We ran HSE06 on r2SCAN geometries on a Zn atom (bonded to 4 O; 2.44 Å from the defect) at an O vacancy (charge +2; the missing O was bonded to 1 In, 1 Ga and 1 Zn; nearest metals Ga at 2.1 Å, In at 2.4 Å, Zn at 2.4 Å, Zn at 2.8 Å and In at 3.2 Å) in a-InGaZnO<sub>4</sub> at a low density of 5.24 g/cm³ (remark: such values missed their lab check; a learned potential made the glass) and found that its ⁶⁷Zn NMR quadrupolar coupling parameter C_Q is 37.9 MHz.